First-principles data

(102) Pt3Nb surface (Pmmn) by GGA-PBEsol => E_surf 2.38 J/m2
(001) VZrGe surface (P4/nmm) by r²SCAN => E_surf 2.07 J/m2
(110) Al2YN3 surface (Cmc2_1) by r²SCAN => E_surf 1.77 J/m2
(10-13) layered hexagonal MoMgN2 surface by GGA-PBEsol => E_surf 2.80 J/m2
(01-18) Hf5Tl2N3 surface (R-3m) by r²SCAN => E_surf 1.51 J/m2
Zn4Te3Se (P-43m), (210) surface by r2SCAN+rVV10 => E_surf 0.70 J/m2
(20-1) GeMoO4 surface (C2/m) by r²SCAN => E_surf 1.21 J/m2
(101) Cu3TbTe3 surface (Pnnm) by r²SCAN => E_surf 0.38 J/m2
(102) Al16Ga15ScAs32 surface (I-42m) by r²SCAN => E_surf 0.98 J/m2
(100) C4S6 surface (P2_1/c) by r2SCAN+rVV10 => E_surf 0.15 J/m2
(221) L12-ordered PtFe3 surface by r²SCAN => E_surf 2.14 J/m2
(001) SnZnMgO4 surface (P4_322) by r²SCAN => E_surf 1.29 J/m2
(105) ThCr2Si2-type Pd2SrSb2 surface by r²SCAN => E_surf 0.59 J/m2
(110) Ni16Ta6Ge7 surface (Fm-3m), non-spin-polarized by r²SCAN => E_surf 2.12 J/m2
(11-20) Fe9Nb2Zr surface (R-3m) by r²SCAN => E_surf 2.56 J/m2
(211) double perovskite NbScBa2O6 surface (Fm-3m) by r²SCAN => E_surf 1.38 J/m2